Calculated properties

single interstitial Ti atom in a-Si$_2$N$_2$O, Fermi level at mid-gap / r2SCAN+rVV10 on r2SCAN geometries (remark: not checked against measurements; a learned potential made the glass; the guest binds to a flaw of the glass in some cells) / most stable charge state: 1 e
bare Ru(0001), Hf atom (bonded to H and 8 C, and to 4 Ru of the surface) of intact adsorbed HfCp2Me2, coverage 0.99 per nm² / PBEsol ΔSCF on r2SCAN+rVV10 geometries (remark: its lab check passed, but had no case like this; partly dissociated, with a bond stretched by over 18%; its calibration, in a metal, may not carry over; less sure for a transition metal in a compound) / Hf 4f7/2 BE (vs. E$_F$, one-point calibration to experiment): 15.20 eV
wurtzite Al0.67Sc0.33N with Mg on 8.33% of the cation sites and Si on 8.33% of the cation sites, stress-free, one quasi-random Al24Sc16Si4Mg4N48 cell, lowest unconstrained path found for polarization reversal in 48 formula units / PBEsol (remark: not checked against measurements) / ferroelectric switching barrier: 57.2 meV per formula unit
amorphous In-Zn-O with In:Zn = 1:2, Zn atom (bonded to 4 O; 3.89 Å from the defect) at an O vacancy holding one H (charge -1; as H on metal; the missing O was bonded to 4 Zn; nearest metals Zn at 1.7 Å, Zn at 1.8 Å, Zn at 2.3 Å, Zn at 3.2 Å and Zn at 3.4 Å) / HSE06 on r2SCAN geometries (remark: such values missed their lab check; a learned potential made the glass; it may ionize in a larger cell; metals trap two of the electrons, and in HSE06 such forms are almost never as stable as charge +1; includes a lasting rearrangement of the glass) / electric quadrupole interaction constant C_Q(⁶⁷Zn): 10.7 MHz
Ni-terminated Ni$_2$Si(100) surface (δ phase, cell edges b < a < c) dosed with Ni(CO)$_4$ and then SiH$_3$Cl during thermal ALD of Ni$_2$Si, doses: 10 Pa for 2 s then 100 Pa for 10 s, with 5 s purges / a mean-field microkinetic model on rev-vdW-DF2 (worse than guessing on published processes) (remark: this model missed its lab check; growth from the precursor alone may be false; the model has no sink for the precursor's carbon, so any that stays limits growth; saturation is unsure, as dense layers rebuild the surface; unlimited, CVD-like growth from an endless supply of gas, off the film's composition, with solid C favoured) / net Ni gain per ALD cycle at a substrate temperature of 200 °C: 51000 atoms/nm² / net Si gain per ALD cycle at a substrate temperature of 200 °C: 0.031 atoms/nm²
transition state for B diffusion into Si-terminated PtSi(011), axes b < a < c, 1.3 B atoms/nm², between its most stable site on the surface and that up to 2.37 Å deep / rev-vdW-DF2 (remark: the saddle leads to a state with a displaced host atom) / maximal displacement magnitude among host atoms: 0.97 angstrom / host-lattice strain energy: 2.23 eV
gas-phase dissociative electron attachment e⁻ + NbCl4(OtBu) → NbCl4 + OtBu⁻ / B2GP-PLYP-D3(BJ)//ωB97X-D3(BJ) (remark: not checked against measurements) / thermochemical threshold E$_{th}$(0 K): 1.90 eV
Mo$_3$Al in Pm-3n, Cr3Si-type structure, in shear on (001) along [010], other stresses relaxed / r2SCAN / strain energy at 21% shear strain: 214.2 meV atom⁻¹ / strain energy at 24.5% shear strain: 282.6 meV atom⁻¹ / strain energy at 28% shear strain: 356.2 meV atom⁻¹ / strain energy at 31.5% shear strain: 433.0 meV atom⁻¹ / strain energy at 35% shear strain: 510.3 meV atom⁻¹ / strain energy at 38.5% shear strain: 586.2 meV atom⁻¹